OH/NH-terminated β-Si$_{3}$N$_{4}$(0001) (6.0 OH/nm², 6.0 NH/nm²), etch step (*N)2(*NH)Si(OH) + HF(g) + NH3(g) → (*N)(*NH)SiF(OH) + *NH + NH3(g) (HF breaking the Si-N back bond (to *N), with NH3 as the proton's relay), computational cell spanning 1.50 nm² in the surface plane by r²SCAN+rVV10 (remark: the saddle covers only a later part of the step; the surface is metastable, as it has a lower form; charges from the smooth valence density) → partial charge (Bader) on the reacting silicon at the transition state 3.11 e, partial charge (Bader) on the reacting fluorine at the transition state -0.84 e